HSE06 predicts that the oxygen vacancy (V_O) close to the interface of indium-terminated InP(001) with Al2O3 (0.1 Å into the amorphous Al2O3 from interface 1, the upper cation-terminated (001) face of InP against Al2O3, at a site bonded to 1 Al + 2 In, Fermi level at the VBM of InP, against O2 molecules) (remark: one site in one model; includes a wider rearrangement of the stack; not converged with the cell's size; a lower structure may be missing; not checked against measurements) has a defect formation energy E_f for q = +2 of 3.52 eV.